First-principles data

Compound & Case & Functional & net Bader charge of the adsorbate [e] & Vacuum energy level shift on adsorption [eV] \\
\hline
SiMe4 adsorbed on fluorinated anatase TiO2(101), with 5.2 terminal F and 5.2 bridging F per nm² & 0.86 intact molecules per nm² & r2SCAN+rVV10 & 0.04 & -0.08 \\